Computed values

## InGaZnO4 (amorphous, quench rate = 270 K/ps), H atom (neighbours Zn at 1.66 Å (which has 3 O), Zn at 1.71 Å (3 O); nearest O at 2.58 and 2.72 Å) at an O vacancy holding one H (charge +1; as H on metal; the missing O was bonded to 2 In and 2 Zn; nearest metals Zn at 1.8 Å, Zn at 1.8 Å, In at 2.6 Å, In at 2.7 Å and Ga at 2.8 Å)
HSE06 on r2SCAN geometries results
remark: such values missed their lab check, which had only other elements; a learned potential made the glass
²H quadrupole coupling constant C_Q: 0.052 MHz
asymmetry parameter η of the electric field gradient tensor: 0.66

## amorphous In-Ga oxide (In:Ga = 1:1), H atom (neighbours Ga at 1.64 Å (which has 3 O), In at 2.02 Å (5 O); nearest O at 2.52 and 2.60 Å; H at 2.21 Å) at an O vacancy holding two H (charge 0; as two H on metals; the missing O was bonded to 1 In and 2 Ga; nearest metals Ga at 1.9 Å, Ga at 2.0 Å, In at 2.2 Å, In at 3.5 Å and Ga at 3.7 Å)
HSE06 on r2SCAN geometries results
remark: such values missed their lab check, which had only other elements; a learned potential made the glass
²H quadrupole coupling constant C_Q: 0.084 MHz
asymmetry parameter η of the electric field gradient tensor: 0.07

## amorphous oxide with a metal composition of In:Ga:Zn = 1:1:4, H atom (neighbours Ga at 1.56 Å (which has 3 O); nearest O at 2.71 and 2.82 Å) at an O vacancy holding one H (charge -1; as H on metal; the missing O was bonded to 1 Ga and 3 Zn; nearest metals Ga at 1.7 Å, Zn at 2.0 Å, Zn at 2.5 Å, Zn at 2.6 Å and Zn at 3.3 Å)
r2SCAN results
remark: such values missed their lab check, which had only other elements; a learned potential made the glass; it may ionize in a larger cell; metals trap two of the electrons, and in HSE06 such forms are almost never as stable as charge +1; includes a lasting rearrangement of the glass
²H quadrupole coupling constant C_Q: 0.077 MHz
asymmetry parameter η of the electric field gradient tensor: 0.09

## amorphous oxide with a metal composition of In:Ga:Zn = 2:1:1, H atom (of a hydroxyl; nearest O at 0.985 and 1.73 Å; its O has Zn at 1.98 Å (which has 5 O), In at 2.06 Å (5 O)) at interstitial H (charge +1; as a hydroxyl; nearest metals Zn at 2.5 Å, In at 2.5 Å, In at 2.6 Å, Ga at 2.7 Å and In at 3.1 Å)
r2SCAN results
remark: such values missed their lab check, which had only other elements; a learned potential made the glass
²H quadrupole coupling constant C_Q: 0.225 MHz
asymmetry parameter η of the electric field gradient tensor: 0.10

## amorphous In-Ga-Zn oxide (In:Ga:Zn = 1:1:2), H atom (neighbours Zn at 1.67 Å (which has 3 O), Zn at 1.70 Å (4 O); nearest O at 2.74 and 2.75 Å) at an O vacancy holding one H (charge +1; as H on metal; the missing O was bonded to 1 In and 2 Zn; nearest metals Zn at 1.8 Å, Zn at 1.9 Å, In at 2.8 Å, Zn at 2.8 Å and Zn at 3.3 Å)
HSE06 on r2SCAN geometries results
remark: such values missed their lab check, which had only other elements; a learned potential made the glass; the sign means little, as η is near 1
²H quadrupole coupling constant C_Q: -0.043 MHz
asymmetry parameter η of the electric field gradient tensor: 0.90

## amorphous oxide with a metal composition of In:Ga:Zn = 1:3:6, H atom (neighbours Ga at 1.59 Å (which has 3 O); nearest O at 2.70 and 2.84 Å) at an O vacancy holding two H (charge +2; as one H on metal and a hydroxyl; the missing O was bonded to 1 Ga and 3 Zn; nearest metals Ga at 1.8 Å, Zn at 2.1 Å, Zn at 2.3 Å, Zn at 2.8 Å and Zn at 3.3 Å)
HSE06 on r2SCAN geometries results
remark: such values missed their lab check, which had only other elements; a learned potential made the glass; the structure isn't a minimum in HSE06
²H quadrupole coupling constant C_Q: 0.067 MHz
asymmetry parameter η of the electric field gradient tensor: 0.03

## a-InGaO (In:Ga = 3:1), H atom (of a hydroxyl; nearest O at 1.021 and 1.50 Å; its O has Ga at 1.92 Å (which has 5 O), In at 2.14 Å (6 O), In at 2.25 Å (6 O)) at interstitial H (charge +1; as a hydroxyl; nearest metals Ga at 2.4 Å, In at 2.5 Å, Ga at 2.5 Å, In at 2.5 Å and In at 2.6 Å)
LAK on r2SCAN geometries results
remark: such values missed their lab check, which had only other elements; a learned potential made the glass; the structure isn't a minimum in HSE06
²H quadrupole coupling constant C_Q: 0.135 MHz
asymmetry parameter η of the electric field gradient tensor: 0.03

## amorphous In-Zn oxide (In:Zn = 1:3), H atom (of a hydroxyl; nearest O at 0.983 and 1.85 Å; its O has Zn at 1.93 Å (which has 4 O), Zn at 2.06 Å (3 O), In at 2.34 Å (6 O)) at interstitial H (charge -1; as a hydroxyl; nearest metals Zn at 2.2 Å, Zn at 2.4 Å, Zn at 2.4 Å, In at 2.6 Å and Zn at 2.7 Å)
LAK on r2SCAN geometries results
remark: such values missed their lab check, which had only other elements; a learned potential made the glass; it may ionize in a larger cell; metals trap two of the electrons, and in HSE06 such forms are almost never as stable as charge +1; includes a lasting rearrangement of the glass
²H quadrupole coupling constant C_Q: 0.234 MHz
asymmetry parameter η of the electric field gradient tensor: 0.08

## amorphous oxide with a metal composition of In:Ga:Zn = 1:3:2, H atom (neighbours Ga at 1.76 Å (which has 4 O), In at 1.94 Å (4 O); nearest O at 2.50 and 2.62 Å; H at 2.20 Å) at an O vacancy holding two H (charge 0; as two H on metals; the missing O was bonded to 2 In and 1 Ga; nearest metals In at 1.8 Å, Ga at 1.8 Å, In at 2.3 Å, Ga at 3.1 Å and Ga at 3.2 Å)
LAK on r2SCAN geometries results
remark: such values missed their lab check, which had only other elements; a learned potential made the glass
²H quadrupole coupling constant C_Q: 0.041 MHz
asymmetry parameter η of the electric field gradient tensor: 0.74

## amorphous oxide with a metal composition of In:Ga:Zn = 5:1:6, H atom (neighbours Zn at 1.75 Å (which has 3 O), In at 1.89 Å (5 O); nearest O at 2.82 and 2.84 Å) at an O vacancy holding one H (charge +1; as H on metal; the missing O was bonded to 1 In, 1 Ga and 2 Zn; nearest metals Zn at 1.9 Å, In at 2.0 Å, Ga at 2.9 Å, Zn at 3.5 Å and Zn at 3.6 Å)
HSE06 on r2SCAN geometries results
remark: such values missed their lab check, which had only other elements; a learned potential made the glass; includes a lasting rearrangement of the glass
²H quadrupole coupling constant C_Q: 0.058 MHz
asymmetry parameter η of the electric field gradient tensor: 0.28

## amorphous oxide with a metal composition of In:Ga:Zn = 3:1:2, H atom (of a hydroxyl; nearest O at 0.975 and 2.16 Å; its O has Zn at 1.94 Å (which has 4 O), Zn at 2.11 Å (4 O), In at 2.30 Å (6 O)) at interstitial H (charge +1; as a hydroxyl; nearest metals Zn at 2.3 Å, Zn at 2.5 Å, Zn at 2.5 Å, In at 2.6 Å and In at 2.7 Å)
HSE06 on r2SCAN geometries results
remark: such values missed their lab check, which had only other elements; a learned potential made the glass
²H quadrupole coupling constant C_Q: 0.267 MHz
asymmetry parameter η of the electric field gradient tensor: 0.01

## amorphous In-Ga-Zn oxide (In:Ga:Zn = 4:2:3), H atom (of a hydroxyl; nearest O at 0.973 and 2.15 Å; its O has Zn at 1.98 Å (which has 5 O), In at 2.23 Å (5 O), In at 2.38 Å (6 O)) at interstitial H (charge -1; as a hydroxyl; nearest metals Zn at 2.4 Å, In at 2.6 Å, In at 2.6 Å, In at 3.0 Å and In at 3.0 Å)
HSE06 on r2SCAN geometries results
remark: such values missed their lab check, which had only other elements; a learned potential made the glass; it may ionize in a larger cell; metals trap two of the electrons, and in HSE06 such forms are almost never as stable as charge +1; includes a lasting rearrangement of the glass
²H quadrupole coupling constant C_Q: 0.281 MHz
asymmetry parameter η of the electric field gradient tensor: 0.07